Computed values

[SevenNet-0 (machine-learned potential)] LaCoSi in P4/nmm, (100) surface, 6.1 Å film: surface energy = 1.00 J/m²
[DFT-PBE] HfZrO4 in I41/a, (110) surface, 3.6 Å film: surface energy = 0.80 J/m²
[PET-MAD-S 1.6 (machine-learned potential)] AgSe in F4̄3m, (110) facet, slab thickness = 6.2 Å: surface energy = 0.34 J/m²
[DFT-PBE] WGe2 in I4/mmm, (001) surface, 4.1 Å film: surface energy = 1.38 J/m²
[PBEsol+D3] monoclinic InGaO3 in C2/m, (100) surface, 19.1 Å film (remark: doubtful: it includes the strain energy of another functional's geometry): surface energy = 0.79 J/m²
[revPBE] zinc-blende CuBr, (110) facet, slab thickness = 10.1 Å (remark: doubtful: it includes the strain energy of another functional's geometry): surface energy = -0.03 J/m²
[DFT (LDA)] LaO in Fm-3m, (110) surface, 10.8 Å film (remark: doubtful: it includes the strain energy of another functional's geometry): surface energy = 1.62 J/m²
[PW91] B19 TiPt, (001) facet, slab thickness = 14.5 Å (remark: doubtful: it includes the strain energy of another functional's geometry): surface energy = 1.72 J/m²
[DFT (LDA)] Li2CrO3 in Cc, (010) surface, 12.7 Å film (remark: doubtful: it includes the strain energy of another functional's geometry): surface energy = 1.52 J/m²
[PW91] Mo₃Sn in P6₃/mmc, (0001) facet, slab thickness = 4.7 Å (remark: doubtful: it includes the strain energy of another functional's geometry): surface energy = 1.31 J/m²
[DFT-PBE] PtNiSi₂ in P4mm, (110) facet, slab thickness = 6.9 Å (remark: doubtful: it includes the strain energy of another functional's geometry): surface energy = 0.74 J/m²
[DFT-PBEsol] ZrWTe₈ in P422, (110) facet, slab thickness = 13.7 Å: surface energy = 0.27 J/m²
[DFT-PBEsol] Zr₂GaBi in Amm2, (010) facet, slab thickness = 3.9 Å: surface energy = 1.55 J/m²
[DFT-PBEsol] Al in Fm-3m, (311) surface, 3.6 Å film: surface energy = 1.23 J/m² [measured: Al (Fm-3m): mean surface energy 1.08 J/m² (polycrystal)]
[PBEsol+D3(BJ)] wurtzite AlN, (101̄0) facet, slab thickness = 5.4 Å (remark: doubtful: it includes the strain energy of another functional's geometry): surface energy = 2.55 J/m²
[DFT-PBE] VMoPt₄ in C2/m, (100) facet, slab thickness = 4.2 Å: surface energy = 2.34 J/m²
[DFT-PBE] monoclinic AlNbO₄, (001) facet, slab thickness = 6.2 Å (remark: doubtful: it includes the strain energy of another functional's geometry): surface energy = 0.62 J/m²
[DFT-PBE] Ag₂CuAl₂ in Immm, (010) facet, slab thickness = 7.8 Å: surface energy = 1.06 J/m²
[DFT (LDA)] AuIn₂ in Fm3̄m, (110) facet, slab thickness = 4.6 Å (remark: doubtful: it includes the strain energy of another functional's geometry): surface energy = 0.90 J/m²
[PET-OMAD-S (machine-learned potential)] Cd₂Zn₂Se₃Te in Cm, (010) facet, slab thickness = 8.4 Å: surface energy = 0.24 J/m²
[PET-OMAD-S+D3(BJ) (machine-learned potential)] α-cristobalite GeO₂ in P4₁2₁2, (001) facet, slab thickness = 7.3 Å: surface energy = 1.71 J/m²
[DFT-PBEsol] Nb₂CN in R3̄m, (112̄0) facet, slab thickness = 6.3 Å: surface energy = 2.94 J/m²
[DFT-PBEsol] EuCd₂As₂ in P3̄m1, (0001) facet, slab thickness = 14.2 Å: surface energy = 0.54 J/m²
[DFT-PBE] La₃YO₆ in P3m1, (112̄0) facet, slab thickness = 5.8 Å (remark: doubtful: it includes the strain energy of another functional's geometry): surface energy = 1.06 J/m²
[MACE-MPA-0 (machine-learned potential)] Ta₂O₅ in Cmmm, (010) facet, slab thickness = 19.5 Å: surface energy = 0.69 J/m²
[MACE-MPA-0+D3(BJ) (machine-learned potential)] La₂CdSnO₆ in P2₁/c, (001) facet, slab thickness = 12.0 Å: surface energy = 1.10 J/m²
[PET-MAD-S 1.6+D3(BJ) (machine-learned potential)] Sb₂SeTe₂ in Cm, (010) facet, slab thickness = 8.4 Å: surface energy = 0.36 J/m²
[DFT-PBEsol] hcp Ge, (0001) facet, slab thickness = 7.5 Å: surface energy = 0.65 J/m² [measured: Ge (Fd-3m): surface energy 1.06 J/m² ({111} implied)]
[DFT-PBE] zinc-blende GaP in F-43m, (110) surface, 17.5 Å film: surface energy = 0.75 J/m² [measured: surface energy 1.9 J/m² (zinc-blende, (110) face)]
[PET-OMAD-S (machine-learned potential)] nickeline (NiAs) in P6₃/mmc, (112̄0) facet, slab thickness = 11.0 Å: surface energy = 1.09 J/m²
[DFT (LDA)] TiP in P6₃/mmc, (112̄0) facet, slab thickness = 3.5 Å (remark: doubtful: it includes the strain energy of another functional's geometry): surface energy = 1.63 J/m²
[DFT-PBEsol] wurtzite CdTe in P63mc, (10-10) surface, 4.0 Å film: surface energy = 0.22 J/m²